Computed values

When the (Hf_Ga–V_Ga) defect complex in β-gallium sesquioxide (C2/m, monoclinic) (lowest-energy configuration for each charge state) is calculated with HSE (remark: the supercell may bias an open shell's anisotropy; not checked against measurements), the slope of the formation energy with tensile biaxial strain in the (001) plane (charge 0) is -13 meV/% and the slope of the formation energy with tensile strain under uniaxial stress along [100] (charge 0) is -23 meV/%. We ran r2SCAN+rVV10 on B1-phase AlN with Sr occupying 4.17% and Zr occupying 4.17% of cation sites (stress-free, Al44Sr2Zr2N48 SQS supercell, one configuration) and found that its effective coordination number of Al is 5.8, its mean bond length of Al is 2.037 Å, its effective coordination number of Zr is 6.0, its mean bond length of Zr is 2.159 Å, its effective coordination number of Sr is 6.0 and its mean bond length of Sr is 2.312 Å. We ran TASK on F interstitial near the amorphous Al2O3/amorphous InGaZn4O7 interface (in InGaZn4O7 (amorphous), d = 7.0 Å from interface 1, bonded neighbours 1 In + 1 Zn and 1 In + 1 Zn in charge states +1 and -1, respectively) (remark: one site in one model; shallow levels aren't counted; a charge that is stable in HSE06 wasn't tried in r2SCAN) and found that its stable charge with the Fermi level at the VBM of amorphous InGaZn4O7 is 1 e and its stable charge with the Fermi level at the CBM of amorphous InGaZn4O7 is -1 e. We ran RPBE//r2SCAN+rVV10 on the reaction Ge2H6(g) → GeH3* + GeH3* (dissociative adsorption) at two top atoms that face each other across a trough (bare Si and bare Si) on H-covered Si(110) surface, apart from the reacting sites (A = 1.25 nm² per surface cell) (remark: not checked against measurements) and found that its adsorption energy before reaction (negative if bound) is 0.24 eV and its reaction energy (from the separated reactants to the product) is -1.52 eV. We ran HSE06 (partly with r2SCAN force constants) + T-matrix on the point defect O_i in c-boron monoarsenide (uncharged) (remark: not checked against measurements; from a small supercell, whose images affect the defect strongly; rough, as an atom is too loosely held to be harmonic) and found that its lowest resonant phonon-scattering frequency (sharp or broad, from the scattering phase shifts) is 1.5 THz. We ran r2SCAN+rVV10 on the reaction Ti-O + NH3 → Ti-NH2 + H-O of one molecule with one Ti-O bond in TiSi2O6 in non-crystalline form (precursor state, intact molecule beside a representative 1.79 Å bond in a 120° Ti–O–Ti bridge, target Ti bound to 5 O, departing O to 2 Ti) (remark: a learned potential made the glass; other bonds change too) and found that its Bader charge of the attacked Ti is 2.31 e, its Bader charge of the leaving O is -1.06 e, its Bader charge of the molecule's N is -1.25 e and its Bader charge of the transferred H is 0.47 e. When Al on Hf's site next to Al on Hf's site in HfO2 (Pca21) (charge -1, spin 1/2, about C1 symmetry, nucleus: Al with 6 O at 1.86 to 2.03 Å, part of the defect, 1.86 Å from the atom with the most spin) is calculated with HSE (remark: this charge is never the stable one; the electron may be partly the host's own; the isotropic part lacks core polarization), the principal ²⁷Al hyperfine value (smallest in size) is -28.5 MHz, the principal ²⁷Al hyperfine value (middle in size) is -32.4 MHz and the principal ²⁷Al hyperfine value (largest in size) is -32.5 MHz. We ran GGA-PBEsol on the (Se_S–H_i) defect complex in molybdenite (moly disulfide) (P63/mmc, hexagonal) (2H stacking, experimental cell dimensions, defect charge +1, trigonal C3v configuration) and found that its bond length H-S (at the defect) is 1.388 Å.